DFT results

At the GGA-PBEsol level, a free-standing 2D crystal of platinum ditelluride shows an a-axis lattice constant of 3.962 angstrom, an average nearest-neighbour interatomic distance of 2.669 angstrom and a height difference Δz between the highest and lowest atoms of 2.751 angstrom.